{"formula": "V3Th2KO12", "sg": "C2/c, monoclinic", "xc": "r2SCAN meta-GGA", "highest zone-centre vibrational wavenumber excluding the longitudinal-optical (LO) shift [cm⁻¹]": 945, "Raman scattering efficiency of the strongest peak in the 120–400 cm⁻¹ range [10⁻⁹ per cm and steradian]": 96.1, "total Raman efficiency S_tot in the 120–400 cm⁻¹ window without LO lines [10⁻⁹ per cm and steradian]": 574.2, "area of the most intense Raman band in the 120–400 cm⁻¹ range as a percentage of the full-spectrum area [%]": 7}
{"formula": "Ba3H2I3F", "sg": "P4/nmm, tetragonal", "xc": "r²SCAN+rVV10", "atomic volume [Å³/atom]": 28.5}
{"formula": "Sn2RbBr5", "sg": "I4/mcm, tetragonal", "xc": "r²SCAN+rVV10", "remark": "without LO-TO splitting", "ω_max(Γ) [cm⁻¹]": 180}
{"formula": "Sc4Os7Ge6", "sg": "Im-3m", "xc": "r2SCAN meta-GGA", "maximum local magnetic moment [μ_B]": 0.17, "volume magnetization μ_0M [T]": 0.05, "abs((N_↑ − N_↓)/(N_↑ + N_↓)) at E_F [%]": 12}